DFT results

According to MS2, Cu$_{2}$SnSb [P$\bar{6}$m2] (remark: doubtful: it includes the strain energy of another functional's geometry) has a formation energy of -0.1 eV/atom.

According to r²SCAN, Ti$_{2}$Au [I4/mmm] has a formation energy of -0.4 eV/atom.

According to PET-OMat-S (machine-learned potential), ZrIr$_{2}$Cu [P4/mmm] has a formation energy of -0.6 eV/atom.

According to GGA-PBEsol, CdHgAs$_{2}$P$_{2}$ [C222] (2/2 SL) has a formation energy of 0.0 eV/atom.

According to GGA-PBEsol, Nd$_{2}$MnReGe$_{2}$ [P$\bar{4}$m2] (1/1 SL) has a formation energy of -0.4 eV/atom.

At the r²SCAN level, Ta$_{4}$ReWMn$_{2}$ [Pmm2] shows a formation energy of -0.2 eV/atom.

At the LDA level, AgRhCo [Pmm2] (remark: doubtful: it includes the strain energy of another functional's geometry) shows a formation energy of 0.2 eV/atom.

At the MACE-MPA-0 (machine-learned potential) level, RuBC [P2$_{1}$/m] (2/2 SL) shows a formation energy of 0.3 eV/atom.

At the PET-OMat-S (machine-learned potential) level, Pt$_{2}$B [P6$_{3}$/mmc] shows a formation energy of -0.2 eV/atom.

According to r²SCAN, BaAg$_{2}$ZnSi [Imm2] has a formation energy of -0.2 eV/atom.

At the r2SCAN+D3(BJ) level, USb$_{2}$O$_{6}$ [C2/m] shows a formation energy of -2.3 eV/atom.

At the r²SCAN level, Mn$_{2}$FeIr$_{2}$CoAlGa [P$\bar{4}$m2] (2/2 SL) (remark: doubtful: the cell's symmetry or starting geometry may have kept it from a lower structure) shows a formation energy of -0.4 eV/atom.